Computed values

## otherwise H-passivated Si(001)-2×1 surface, reaction SiH2Cl2(g) → SiH2Cl* + Cl* (dissociative adsorption) at the two atoms of one dimer (bare Si and bare Si), 2.36 nm² cell
r²SCAN+rVV10 results
Si-Si distance at the transition state (a bond that the reaction forms): 3.01 Å
Cl-Si distance at the transition state (a bond that the reaction forms): 2.39 Å
Si-Cl distance at the transition state (a bond that the reaction breaks): 2.17 Å
lower bound on the transition state's imaginary frequency: 58 cm-1

## MoSi2(110) surface step SiH3F(a) → SiH3(a) + F(a) (tetragonal phase, Mo/Si-terminated)
harmonic transition-state theory on RPBE//rev-vdW-DF2 results
remark: it probably has a faster way to split
log10 of the forward rate constant in s⁻¹ (200 °C): 5.1
log10 of the forward rate constant in s⁻¹ (300 °C): 6.5
log10 of the forward rate constant in s⁻¹ (400 °C): 7.4
log10 of the backward rate constant in s⁻¹ (300 °C, per site at unit coverages): 9.5
log10 of the reaction probability per collision from the gas (300 °C): -3.8

## Ag in place of one Si atom 3.0 Å below the Co/Si-terminated CoSi(100) surface
rev-vdW-DF2 results
remark: this method missed its lab check on pure metals; the clean slab may be magnetic
substitution energy (Ag taken from solid Ag, Si returned to solid Si): 3.01 eV

## cubic copper(I) oxide (Cu2O) (space group Pn-3m, cubic), H_i, in its lowest form at each charge
HSE06 results
remark: not checked against measurements
lowest principal value of the elastic dipole (positive if it expands the crystal) (charge +1, Fermi level at the valence band top): 6.0 eV
middle principal value of the elastic dipole (positive if it expands the crystal) (charge +1, Fermi level at the valence band top): 7.4 eV
highest principal value of the elastic dipole (positive if it expands the crystal) (charge +1, Fermi level at the valence band top): 7.7 eV

## electron-impact ion-pair dissociation of gas-phase [CuBr]2 into CuBr⁺ and CuBr⁻
CCSD(T)//ωB97X-D3(BJ) results
remark: not checked against measurements
thermochemical threshold energy at 0 K: 10.63 eV

## MFM capacitor at V = 0 (film: Pca21 Hf0.5Zr0.5O2 (111), both electrodes: Ru (0001)), 6 cation planes thick, ordered alloy, hcp Ru strained to fit the film, abrupt single-domain model, polarization counted from cubic fluorite, with 1/2 O removed and 1/2 N added for each outermost cation at its top interface, polarized toward the top interface, planes counted from the interface that the polarization points away from
r²SCAN+rVV10 results
remark: not checked against measurements
mean cation Bader charge in cation plane 1: 2.57 e
mean cation Bader charge in cation plane 2: 2.67 e
mean cation Bader charge in cation plane 3: 2.67 e
mean cation Bader charge in cation plane 4: 2.67 e
mean cation Bader charge in cation plane 5: 2.67 e
mean cation Bader charge in cation plane 6: 2.45 e

## formation of [SiO2(OH)2]²⁻(aq) and H⁺(aq) from [SiO(OH)3]⁻(aq)
PBE0-D3(BJ)/SMD//B3LYP-D4 with no outer waters and a literature proton hydration energy results
remark: the same calculation in ωB97M-V/SMD missed its lab check; the method's mean absolute error on like measurements is 4.1 log units
pKa at 25 °C: 25.1

## gaseous ZnCl, name: zinc monochloride
binary-encounter-Bethe (BEB) theory on Hartree-Fock orbitals with an ωB97M-V threshold results
remark: not checked against measurements
total electron-impact ionization cross section at 10 eV: 0.127 Å²
total electron-impact ionization cross section at 12 eV: 0.418 Å²
total electron-impact ionization cross section at 15 eV: 1.47 Å²
total electron-impact ionization cross section at 20 eV: 2.99 Å²
total electron-impact ionization cross section at 30 eV: 4.80 Å²
total electron-impact ionization cross section at 50 eV: 6.18 Å²

## GeSi3 (space group P-4m2), Ca on Si's site, an ordered alloy, on the 2g site with 2 Si + 2 Ge neighbours at a mean 2.38 Å
r2SCAN results
remark: the spin is unsure
unpaired electrons (charge -1): 1
unpaired electrons (charge -2): 0.0
local moment on the Ca atom (charge -1, in its PAW sphere): 0.05 μB

## SiHCl(ads) on Cu(111)
RPBE//rev-vdW-DF2 results
remark: the same calculation in rev-vdW-DF2 missed its lab check
formation energy (against SiH4(g), HCl(g) and H2(g)): -0.52 eV

## Ba-doped SrTiO3 perovskite (4 Ba replacing Sr per 8 f.u.), one quasi-random cell, (001) film at -2% biaxial strain, space group P42mc, pseudocubic axes a ≤ b
r²SCAN+rVV10 results
remark: not checked against measurements; for one orientation of the dopants; omits the quantum motion that keeps real SrTiO3 non-polar; includes local shifts around the defects
mean polar displacement of Ti along a: 0.000 Å
mean polar displacement of Ti along b: 0.000 Å
mean polar displacement of Ti along c: 0.177 Å

## m-hafnia, P_i
r²SCAN with HSE06 band edges results
remark: a lower state may be missing; an unsure finite-size correction; the host's gap may be too narrow
transition level above valence band (+5/+3): 1.60 eV
transition level below conduction band (+5/+3): 4.08 eV

## NH3 on β-Si3N4(0001) with 6.0 Cl and 6.0 NH per nm², coverage 0.67 per nm², intact
rev-vdW-DF2//r²SCAN+rVV10 results
remark: not checked against measurements
adsorption energy (negative if bound): -0.16 eV

## the reaction H2O* + I* → HI* + OH* on Co(0001)
RPBE//rev-vdW-DF2 results
remark: not checked against measurements
reaction energy (each species adsorbed separately): 1.59 eV

## reaction Al(N(CH3)2)(CH3)* → Al(N(CH3)2)* + CH3* on W(110)
RPBE//rev-vdW-DF2 results
remark: this method puts whole depositions too far uphill
reaction energy (each species adsorbed separately): 0.16 eV

## Si3Ge (P-4m2) with As on 0.694% of the Si sites (2.5×10²⁰ cm⁻³), ordered alloy, periodic array of neutral dopants, site beside 2 Si and 2 Ge, at the undoped r2SCAN lattice, site symmetry mm2, no spin-orbit coupling
LAK on r²SCAN geometries results
remark: the same calculation in HSE06 missed its lab check; another form is close in energy, and other methods may prefer it
optical effective mass (undoped host with as many electrons in rigid bands): 0.450 m_e
unscreened plasma energy (undoped host with as many electrons in rigid bands): 0.877 eV